1. Y2C (space group #227), (001) surface plane, film 12.8 angstroms in thickness: DFT-LDA (remark: doubtful: it includes the strain energy of another functional's geometry) γ_surf 1.1 J/m²
2. Nb2CrFeRu2 (space group C2/m): SCAN+rVV10 (remark: doubtful: it includes the strain energy of another functional's geometry) enthalpy of mixing ΔH_mix from the R-3m end members Nb2CrFe3 and Nb2CrRu3 -69.36 meV atom⁻¹
3. HfTaFe4 (space group #216), neutral vacant hafnium site, 24-atom host supercell: PBEsol+DMFT largest persistent d-electron local moment in the paramagnet 1.126 Bohr magnetons, max. d-shell μ_inst 2.097 Bohr magnetons
4. Pt2PdNi5 (space group #160): PBEsol+DMFT largest persistent d-electron local moment in the paramagnet 0.539 Bohr magnetons, max. d-shell μ_inst 1.064 Bohr magnetons
5. TiSe (space group #187): HISS density of states within about 0.4 eV of the Fermi energy 0.144 states/eV per atom
6. hexagonal Nb5Si3, antimony substituting for niobium (8-fold site), 1/20 substitution: HSE density of states within about 0.4 eV of the Fermi energy 0.515 states/eV per atom
7. NbMoSi (space group P31m): r²SCAN+SOC density of states within about 0.4 eV of the Fermi energy 0.389 states/eV per atom
8. Sr2OTe (space group #63), (110) surface plane, film 12.2 angstroms in thickness: GGA-PBEsol γ_surf 0.7 J/m²
9. HfMoSb (space group #139), neutral molybdenum-on-antimony antisite defect, 30-atom host supercell: optB88-vdW density of states within about 0.4 eV of the Fermi energy 0.480 states/eV per atom
10. Sc4Au3Ge (space group #166), neutral vacant gold site (next to 6 Au and 8 Sc), 32-atom simulation cell, with respect to the elemental phases: PET-OMat-S (machine-learned potential) E_form 2.1 eV
11. La2MnPt3As4 (space group #115), neutral vacant platinum site (4-fold site), 30-atom host supercell: GGA-PBEsol (remark: not the ground state) density of states within about 0.4 eV of the Fermi energy 0.513 states/eV per atom, degree of spin polarisation around E_F -30.86 %, net spin magnetic moment per cell 10.79 Bohr magnetons, maximum spin magnetic moment on a single atom 3.392 Bohr magnetons
12. WTe2, free-standing 2D crystal: revTPSS ionization potential (IP) 4.8 eV
13. chalcopyrite CuAlSe2, indium substituting for copper, 1/10 substitution: r²SCAN length of lattice vector a 5.678 Å, lattice parameter c 11.10 Å, average distance from the dopant site to its 4 nearest neighbors 2.928 Å, change in average atomic volume 3.502 %
14. MnFeHfSi2 (space group #119): r²SCAN length of lattice vector a 3.670 Å, lattice parameter c 10.49 Å
15. Sr2AuIn6 (space group #164), tin substituting for indium, 1/36 substitution: HSE (remark: doubtful: the k-mesh, or the interpolation on it, may be too coarse) ΔE_sub -0.2 eV
16. Ru6Ta5MoNi4 (space group Fmm2): GGA-PBEsol ΔH_f 0.0 eV per atom
17. Hf2Au3 (space group P4/nmm), (100) surface, 3.5 Å film: HSE computed band gap E_g 0.0 eV
18. ScZn2BiO6 (space group #146), gold substituting for zinc (site 2 of 2), 1/8 substitution: HSE computed energy gap between occupied and unoccupied states 1.432 eV, net spin magnetic moment per cell 1 Bohr magnetons, maximum spin magnetic moment on a single atom 0.567 Bohr magnetons
19. ordered Hg0.4Zn0.6Se0.8Te0.2 (space group #8), cadmium substituting for mercury (site 2 of 2), 1/6 substitution: r²SCAN length of lattice vector a 7.285 Å, b-axis lattice constant 4.206 Å, lattice parameter c 17.47 Å, average distance from the dopant site to its 4 nearest neighbors 2.623 Å, change in average atomic volume -0.158 %
20. IrRh2CoO8 (space group #65): GGA-PBEsol length of lattice vector a 6.250 Å, b-axis lattice constant 6.256 Å, lattice parameter c 6.062 Å
21. Ni2AgAl3 (space group #156), (11-20) surface plane, film 4.2 angstroms in thickness: PET-OMat-S (machine-learned potential) γ_surf 1.3 J/m²
22. Rh3Al4 (space group #166), (0001) surface plane, film 20.2 angstroms in thickness: GGA-PBEsol vacuum work function 4.5 eV
23. IrCo3 (space group #187), (11-20) surface plane, film 6.4 angstroms in thickness: GGA-PBEsol average nearest-neighbour interatomic distance 2.403 Å, height difference between the highest and lowest nuclei in the film 5.092 Å, separation of the closest pair of atoms 2.293 Å
24. BaSrY2F10 (space group C2/m): HSE density ρ 3.408 g cm⁻³, average nearest-neighbour interatomic distance 2.202 Å, length of lattice vector a 8.508 Å, b-axis lattice constant 9.158 Å, lattice parameter c 8.509 Å, β (conventional cell) 119.4 °